initially clean Si(100)-p(2×2) buckled-dimer surface with F at a coverage of 13.5 × 10¹⁴ cm⁻², one impact of a neutral 25 eV Kr atom, normal incidence at 0 K, aimed 0.1 Å off the highest Si, the path missing an F 0.8 Å above the top by 1.30 Å and a second F 0.6 Å above the top by 1.50 Å
functional: r²SCAN
remark: not checked against measurements; the slab is thin for this impact; one trajectory, not a mean
post-impact energy of the relaxed slab and all species leaving it, kinetic energy excluded, with respect to the original slab and the isolated projectile: 4.34 eV

O vacancy complexed with NH near the o-HfO2(100)/a-SiO2 heterointerface, located 0.7 Å inside the orthorhombic HfO2 layer from interface 1
functional: HSE
remark: one site in one model
net spin moment, q = +1: 1 μB
largest atomic Hirshfeld spin population, on N, charge state +1: 0.69 μB

Al-site-doped AlAs (F-43m) with 3.4×10²⁰ Cd atoms per cm³ (1.56% of that sublattice), periodic dopants in charge state q = 0, undoped lattice parameters from r2SCAN, w/o SOC
functional: TASK on r2SCAN geometries
remark: not checked against measurements; its carriers are neither clearly free nor bound; the valence band edge is ill-defined
doping-induced shift of the lowest VBM-derived level: -0.201 eV
spectral weight (SW) of the lowest of the levels split from the top of the valence band: 28 %
change in energy with doping of the next-to-lowest level arising from valence band edge splitting: 0.127 eV
share of the valence-band-edge spectral weight in the second-lowest split level: 70 %

monoclinic ZrO2 (P21/c), Al on Zr's site next to a vacancy of O, charge +2, spin 1/2, on the O site with 3 Zr at a mean 2.09 Å, about C1 symmetry, nucleus: Al with 5 O at 1.85 to 1.91 Å, part of the defect, 1.86 Å from the atom with the most spin
functional: r2SCAN on HSE06 geometries
remark: the isotropic part lacks core polarization
isotropic ²⁷Al HFCC: -27.6 MHz
axial part b of the aluminum-27 hyperfine interaction (A∥ = A_iso + 2b): 1.07 MHz

clean (010) face of orthorhombic NiSi (Pnma, shortest axis b), surface Ni atom (bonded to 6 Si, and to Ti of the adsorbate; 1.3 Å below the adsorbate-free surface's top heavy atom; one of 2 alike) beside reacted TiI4 (split into I2Ti (on Ni and Si), I (on Si) and I (on Ni)), θ = 0.89 nm⁻²
functional: RPBE ΔSCF on r2SCAN+rVV10 geometries
remark: its lab check passed, but had no case like this; the thin slab distorts; the surface is metastable, as it has a lower form; other products may be lower
Ni 2p3/2 core-level shift with respect to the substrate line: -0.51 eV

carbon (Fd-3m, no. 227), Be_{C}–Si_{C}, ground-state configuration in each charge state
functional: r²SCAN
algebraically smallest eigenvalue of P_ij, the elastic dipole tensor, in the 0 charge state (positive if the crystal expands): 0.7 eV
P_2 (q = 0), elastic dipole tensor eigenvalue with P_1 ≤ P_2 ≤ P_3 (positive for expansion): 37.3 eV
largest eigenvalue of the defect force-dipole tensor at charge 0 (positive when the defect expands the lattice): 37.3 eV

orthorhombic Hf0.5Zr0.5O2 between TiN(111) electrodes with 5.6 more O per nm², Ti atom (bonded to 3 N at 2.05 to 2.09 Å and 3 O at 2.13 to 2.18 Å; bonded to the added O; in the electrode's outer plane that the polarization points towards) at interstitial O (1.2 Å outside the electrode's outer plane that the polarization points towards) in a stack
functional: r2SCAN ΔSCF
remark: atoms' shifts narrowly missed their lab check; one small model of the interface; the oxide has a head-to-head domain wall; includes a wider rearrangement of the stack; atoms move off their sites
Ti 2p3/2 core-electron binding energy (CEBE) from the Fermi level, with one-line calibration to experiment: 454.89 eV
ΔBE of Ti 2p (reference: mean line inside the electrode, defect absent): -0.26 eV

alpha-quartz germanium dioxide (P3_121, no. 152), Hf_{Ge}–H_{i}, charge +1, C1 symmetry, local vibrational mode: the highest of 3, mainly a stretch of O-H
functional: HSE06 at r2SCAN's lattice
remark: rough, as the stretch pulls hard on its neighbours
harmonic frequency: 2970 cm^-1

HF-assisted hydrolysis of the Si–O bond in the SiO2 cluster model Si(OH)2F-OSi(OH)3 in aqueous solution, extra explicit waters: 3, etchant: 1 M, mechanism: associative
functional: LC-ωPBE-D3(BJ)/SMD//B3LYP-D4
remark: this method missed its lab check
relative Gibbs energy of the pre-reactive complex (25 °C, separated reactants as zero): 14.2 kJ/mol
relative Gibbs energy of TS1 (Si-O bond forming and H transfer, 25 °C, separated reactants taken as zero): 59.1 kJ/mol
G_rel of the 1st intermediate (adduct, T = 25 °C, referenced to separated reactants): 45.3 kJ/mol
relative Gibbs energy of TS2 (hydrogen transfer, 25 °C, separated reactants as zero): 58.1 kJ/mol
ΔG of the second intermediate vs. separated reactants (adduct, 25 °C): 54.6 kJ/mol
ΔG‡ for Si-O bond cleavage via TS3 measured from the separated reactants at 25 °C: 62.0 kJ/mol

H2 on Si-terminated Mo3Si(110) with 8.9 Cl atoms per nm² preadsorbed, slab cell with a surface area of 1.35 nm²
functional: r2SCAN+rVV10//rev-vdW-DF2
remark: the same calculation in rev-vdW-DF2 missed its lab check on clean surfaces
chemisorption or physisorption energy (negative if bound): -0.04 eV

OH-terminated monoclinic HfO2(001) (7.6 bridging OH nm⁻²), band of the Mo-O stretch of O bonded to Hf and Mo (one mode per cell) at the reacting site after the step O-H* + MoO2Cl2 → O-MoO2Cl* + HCl, 1.1 nm² per periodic cell
functional: r2SCAN+rVV10
remark: the product may have lower forms
average bond length for the stretching mode: 1.749 Å
Cartesian IFC between the bonded atoms in the bond direction: 35.1 eV/Å²

Ru substituting for Si at the coincidence interface of C54 TiSi2(001) with Ru(0001), 1 solute atom per 0.79 nm², 1:3 surface cell match, 29.9° rotation, Ru strained by 2% and 1.4%, a < b < c setting
functional: RPBE
remark: not checked against measurements; an idealized interface, with no sites tried inside the Ru
lowest segregation energy, referenced to a substitutional site in bulk TiSi2 (negative values favour segregation): -0.83 eV

cleavage of the Si–O bond in Si(OH)2F-OH by aqueous H2PO4⁻, plus 3 explicit H2O, etchant conc. 1 M, proceeding associatively on a path other than the lowest found
functional: ωB97M-V/C-PCM//B3LYP-D4
remark: this method missed its lab check
activation free energy at 25 °C (largest rise from the reactants or any earlier minimum): 43.3 kJ/mol

dissociation of adsorbed SiH4 into SiH3* and H* on Si-terminated WSi2(112) (tetragonal phase) bearing 4.0 N(CH3)2 per nm², slab cell with a surface area of 1.24 nm²
functional: harmonic transition-state theory on RPBE//rev-vdW-DF2
remark: the reactant is unbound in this method, so this means little
log10 k_fwd (s⁻¹) at 200 °C: -2.9
log10 k_fwd (s⁻¹) at 300 °C: -0.5
log10 k_fwd (s⁻¹) at 400 °C: 1.1

the aqueous cleavage of the Hf-O bond of Hf(OH)3-OHf(OH)3 (a cluster model of HfO2) by HF, 6 further explicit waters, etchant at 1 mol/L, a path on which the metal first binds the new group
functional: r2SCAN-D4/SMD//B3LYP-D4
remark: this method missed its lab check; the metal has fewer neighbors than in many solids, so may react far more easily than its film; the metal may hold too few waters; ωB97M-V's barriers on metals are below measured ones; forms with a further bridge, which can be much lower, were left out
activation free energy at 25 °C (largest rise from the reactants or any earlier minimum): 52.1 kJ/mol
log10 of the reaction rate per bond in 1/s from the Eyring equation at 25 °C with 1 M etchant: 3.7

a free-standing (101) film of 6 cation layers cut from tetragonal (P42/nmc) ZrO2, indexed on a 3.6 × 3.6 × 5.2 Å cell, with 2 H2O taken up on each face, doped with 2 La for Zr and 1 O vacancy per 45 Å² cell, dopants in the outermost cation layer
functional: r2SCAN+rVV10
remark: not checked against measurements; includes a lasting rearrangement of the host
dopant-induced mean bond-vector change of cation layer 1 (layers counted from the face near the dopants): 0.84 Å
dopant-induced mean bond-vector change of cation layer 2 (layers counted from the face near the dopants): 0.49 Å
dopant-induced mean bond-vector change of cation layer 3 (layers counted from the face near the dopants): 0.14 Å
dopant-induced mean bond-vector change of cation layer 4 (layers counted from the face near the dopants): 0.05 Å
dopant-induced mean bond-vector change of cation layer 5 (layers counted from the face near the dopants): 0.02 Å
dopant-induced mean bond-vector change of cation layer 6 (layers counted from the face near the dopants): 0.02 Å

clean Co(0001), surface Co atom (bonded to 9 Co, and to Al of the adsorbate; level with the adsorbate-free surface's top heavy atom; one of 3 alike) beside reacted AlMeCl2 (split into CH3Al (on Co) and 2 × Cl (on Co)), θ = 1.19 nm⁻²
functional: RPBE ΔSCF on r2SCAN+rVV10 geometries
remark: its lab check passed, but had no case like this; its calibration, in a metal, may not carry over; other products may be lower; about the mean of a spin-split line
E_B(Co 2p3/2) (E_F = 0, calibrated to one experimental line): 778.19 eV

bare TiN(100), N atom (in C10H24N3W; bonded to 2 C and W, and to Ti of the surface) of the adsorbed product of the step W(NtBu)2(NMe2)2 → W(NtBu)2(NMe2)* + NMe2*, coverage 0.86 per nm²
functional: RPBE ΔSCF on r2SCAN+rVV10 geometries
remark: its lab check passed, but had no case like this; the product may have lower forms
E_B(N 1s) (E_F = 0, calibrated to one experimental line): 399.23 eV
N 1s core-level shift with respect to the substrate line: 2.01 eV

an N vacancy with added F near the interface of Si3N4 on the polar faces of Al0.25Ga0.75N, 1.2 Å into the amorphous Si3N4 from interface 1, the metal face, (0001), of Al0.25Ga0.75N against Si3N4
functional: r²SCAN
remark: one site in one model; a metastable level in HSE06; the same calculation in HSE06 missed its lab check
E(+2/+1) − E_V, with E_V of Al0.25Ga0.75N: 2.16 eV
E(+1/0) − E_V, with E_V of Al0.25Ga0.75N: 1.65 eV

zinc selenide, point defect H_{i}, charge -1, C2v symmetry, local vibrational mode: the highest of 3, an asymmetric Zn-H-Zn stretch
functional: r²SCAN
remark: the structure may be metastable in r2SCAN
harmonic frequency: 1338 cm^-1
harmonic frequency calculated in the 64-atom host supercell with one k-point: 1356 cm^-1
harmonic LVM frequency ω after D-for-H substitution at the defect: 949 cm^-1

fluorinated β-Ga2O3(010), with 11.6 F per nm², ligand transfer F* + AlCl2(CH3) → Cl* + AlFCl(CH3), which hands Cl to a top Ga atom (originally bonded to 3 F and 2 O), 1.37 nm² cell
functional: r2SCAN+rVV10
remark: this method missed its lab check on barriers; a higher saddle may lie on the way; a lower path may exist; a more strongly bound state lies off this path; the surface is metastable, as it has a lower form
overall energy barrier, desorption included (largest energy rise from any state to any later state): 2.05 eV

(Be, Sb) co-doped TiO2 in the α-PbO2 structure (1 Be and 2 Sb on Ti sites per 16 f.u.), stress-free P1 structure, lowest-energy arrangement identified
functional: r2SCAN+rVV10
remark: not checked against measurements; the α-PbO2-type cell is partly reconstructed; the α-PbO2-type cell's phonons weren't tested
length of the shortest cell axis: 4.552 Å
intermediate lattice parameter: 4.911 Å
longest lattice parameter: 5.525 Å
V/Z: 30.88 Å³
largest deviation of an atom from its ideal position: 1.23 Å

a-SiO2 on monolayer MoS2, S atom (bonded to 3 Mo at 2.35 to 2.36 Å; 1.0 Å from the defect's centre; 1.8 Å into the monolayer MoS2 from the interface) at an S vacancy (charge +1; spin moment 1 μB; 1.5 Å into the monolayer MoS2 from the interface) in a stack
functional: r2SCAN ΔSCF on HSE06+D3(BJ) geometries
remark: atoms' shifts narrowly missed their lab check; one small model of the interface; the mean of any spin-split line; includes a wider rearrangement of the stack; atoms move off their sites
S 2p XPS shift relative to the mean line of pristine monolayer MoS2: 0.20 eV

Pbcn Hf0.5Zr0.5O2 (100) slab in vacuum (6 cation layers), indexing cell: 4.9 × 5.7 × 5.2 Å, cation order: alternating Hf/Zr planes, HF coverage: 1 per 30 Å² cell on each face
functional: r2SCAN+rVV10
remark: not checked against measurements; sensitive to the arrangement of H; the k-mesh can miss a band edge
E_vac − E_CBM(bulk) averaged over both faces: 3.06 eV

IrSi (Pnma), Os migration by the vacancy mechanism, on Ir's site, paired with a vacancy of Ir, axes b < a < c
functional: r²SCAN
remark: not checked against measurements
impurity–vacancy binding energy (positive if attractive): 0.08 eV

amorphous In-Ga mixed oxide with a molar In-to-Ga ratio of 3:1, hydroxyl's O at an O vacancy holding two H (charge +2)
functional: LAK ΔSCF on r2SCAN geometries
remark: a learned potential made the glass; without the cell's charged background, about 0.2 eV higher per unit of positive charge; some sites include a lasting rearrangement of the glass
mean O 1s binding energy of 8 sites minus that of all O atoms in the defect-free film: 1.82 eV
O 1s chemical shift with respect to the average O 1s binding energy in the defect-free film, lowest of 8 sites: 1.26 eV
highest O 1s core-level shift among 8 sites, relative to the mean O 1s binding energy of the defect-free film: 2.56 eV
mean O 1s binding-energy shift of the 4 sites coordinated by 2 In and 1 Ga, referenced to the mean for O in the defect-free film: 1.92 eV
average O 1s binding energy shift of the 3 O atoms coordinated by 3 In, with respect to the O average in the defect-free film: 1.68 eV

hydroxylated anatase TiO2(001) surface (4.7 terminal OH/nm²), surface O atom (bonded to Ti, and to Ti of the adsorbate; 0.4 Å above the adsorbate-free surface's top heavy atom) beside the adsorbed product of the step O-TiCl3* + H2O → O-TiCl2(OH)* + HCl (earlier: TiCl4 binds at O-H and loses Cl as HCl), θ = 0.78 nm⁻²
functional: r2SCAN on r2SCAN+rVV10 geometries
remark: the real surface's full reconstruction is left out; the product may have lower forms
Bader charge on O in the ground state: -1.06 e
final-state partial charge on O from Bader analysis, including the charge of the core hole: -0.69 e

bare GaN(10-10), intact adsorbed iPrOH, coverage 1.01 per nm²
functional: r2SCAN on r2SCAN+rVV10 geometries
remark: at best metastable, as a reacted form is lower
vacuum level with the adsorbate relative to that of the adsorbate-free surface: -0.63 eV

C interstitial near the nitrided SiO2/4H-SiC interface on the polar faces, 2.2 Å into the amorphous SiO2 from interface 2, the C face, (000-1), of 4H-SiC against nitrided SiO2, bonded to 1 O + 1 Si at charge +2, bonded to 1 O + 2 Si at charge -2, Fermi level at the VBM of 4H-SiC, against graphite
functional: r²SCAN
remark: one site in one model; includes a wider rearrangement of the stack; its rebonding leaves an atom further out short of a bond; the defect moves or rebonds away from this site; not converged with the cell's size; not checked against measurements
defect formation energy in charge state -1: 6.91 eV
defect formation energy in charge state -2: 9.64 eV

beta-silicon nitride, C_{N}–Si_{N}, charge +1, spin 1/2, on the N site with 3 Si at a mean 1.73 Å and the N site with 3 Si at a mean 1.73 Å, about C1 symmetry, nucleus: Si with 3 N at 1.69 to 1.70 Å and 1 Si at 2.32 Å, 2.32 Å from the atom with the most spin
functional: DD-PBE0 on HSE06 geometries
remark: this charge is never the stable one
site spin magnetisation (Voronoi-cell integration): 0.181 electrons

gaseous La(iPrCp), name: (isopropylcyclopentadienyl)lanthanum
functional: binary-encounter-Bethe (BEB) theory on G0W0 levels//ωB97X-D3(BJ)
remark: not checked against measurements; a ground state's spin is unsure; spin-contaminated
maximum total ionisation cross section by electron impact: 29.9 Å²
electron energy at which the ionization cross section peaks: 61 eV

gaseous MnCl(CO)5, name: pentacarbonylchloromanganese
functional: G0W0@ωB97X-D3(BJ)//ωB97X-D3(BJ)
remark: not checked against measurements
ionization energy of occupied level 7, counted from the highest, degenerate levels grouped: 15.4 eV
ionization energy of occupied level 8, counted from the highest, degenerate levels grouped: 16.5 eV
ionization energy of occupied level 9, counted from the highest, degenerate levels grouped: 17.0 eV
ionization energy of occupied level 10, counted from the highest, degenerate levels grouped: 17.6 eV
ionization energy of occupied level 11, counted from the highest, degenerate levels grouped: 19.6 eV
ionization energy of occupied level 12, counted from the highest, degenerate levels grouped: 20.3 eV